DFT results

At the r²SCAN+rVV10//rev-vdW-DF2 level, the surface step MoBr4* + SiI3* → MoBr3* + SiBrI3* at MoSi2(110) in its tetragonal phase with mixed Mo/Si termination (remark: the same calculation in rev-vdW-DF2 missed its lab check; the top lies below the separated reactants or products) shows a barrier height from the separately adsorbed reactants of 1.15 eV.

At the rev-vdW-DF2 level, the elementary step CH3CH* + O* → CH2CH* + OH* on Rh(100) (remark: this method missed its lab check; a lower path, on which other bonds change too, may exist) shows a barrier height from the separately adsorbed reactants of 1.11 eV.

At the RPBE//rev-vdW-DF2 level, the step HCOOH* + F* → HCOO* + HF* on Ru(0001) with a preadsorbed F coverage of 11.8 nm⁻² (periodic surface cell of 1.02 square nanometres) (remark: only an estimate, as no saddle converged) shows a barrier height from the separately adsorbed reactants of 1.41 eV.

According to r²SCAN+rVV10//rev-vdW-DF2, the step H2O* + Cl* → HCl* + OH* on Mo(110) with a preadsorbed Cl coverage of 8.9 nm⁻² (periodic surface cell of 1.12 square nanometres) (remark: the same calculation in rev-vdW-DF2 missed its lab check on clean surfaces' barriers; the layer rearranges into a higher form than its reference, and a lower one may exist) has a barrier height from the separately adsorbed reactants of 0.60 eV and a reverse activation barrier from the separately adsorbed products of 0.65 eV.

At the rev-vdW-DF2 level, the reaction Ir(C2H4)2(Cp)* + O* → Ir(cyclo[CCHCHCHCH])(C2H4)2* + OH* on Ir(111) precovered with 7.4 O per nm² (1.61 nm² cell) (remark: this method missed its lab check on clean surfaces' barriers) shows a barrier height from the separately adsorbed reactants of 0.82 eV.

According to rev-vdW-DF2, the reaction Hf(NH)F* + H* → Hf(NH)* + HF* on the Hf/N-terminated HfN(100) surface (remark: this method missed its lab check; freeing the products takes more than this barrier; the path's real top is probably higher; a lower minimum lies just before the saddle; only an estimate, as no saddle converged; a reactant or product has no intact minimum) has a barrier height from the separately adsorbed reactants of 2.97 eV.

At the optB88-vdW//rev-vdW-DF2 level, the reaction HI* + O* → OH* + I* on Sc/Si-terminated ScSi(010) (axes c < a < b) (remark: the same calculation in rev-vdW-DF2 missed its lab check; the top lies below the separated reactants or products) shows a barrier height from the separately adsorbed reactants of -0.03 eV.

According to optB88-vdW//rev-vdW-DF2, the elementary step Pt(CH2CHCH2)* + O* → Pt(CH2CCH2)* + OH* on Pt(111) (remark: the same calculation in rev-vdW-DF2 missed its lab check) has a barrier height from the separately adsorbed reactants of 1.45 eV.

At the r²SCAN+rVV10//rev-vdW-DF2 level, the AlCl3* + NiCl2* → AlCl4* + NiCl* step on the (100) surface of NiAl with Al termination (remark: the same calculation in rev-vdW-DF2 missed its lab check; close to its periodic image, so may depend on the cell's size) shows a barrier height from the separately adsorbed reactants of 0.85 eV.

At the rev-vdW-DF2 level, the reaction Ru(Me-amd)* + H* → Ru* + HMe-amd* on Al/Ru-terminated RuAl(110) (HMe-amd: N,N'-dimethylacetamidine, Me-amd: N,N'-dimethylacetamidinate) (remark: this method missed its lab check; the saddle is only one stage's, and another may be higher; DFT didn't follow the whole path) shows a barrier height from the separately adsorbed reactants of 1.81 eV.

According to optB88-vdW//rev-vdW-DF2, the reaction Ti(Cp)* + H* → Ti* + CpH* on Si/Ti-terminated C54-TiSi2(131) (axes a < b < c) (remark: the same calculation in rev-vdW-DF2 missed its lab check; only an estimate, as no saddle converged) has a barrier height from the separately adsorbed reactants of 2.50 eV.

According to optB88-vdW//rev-vdW-DF2, the reaction ZrCpCl3* + H* → ZrCpCl2* + HCl* on Si-terminated ZrSi2(021) (axes c < a < b) (remark: the same calculation in rev-vdW-DF2 missed its lab check; the barrier may be too low, as DFT didn't follow the whole path) has a barrier height from the separately adsorbed reactants of 1.92 eV.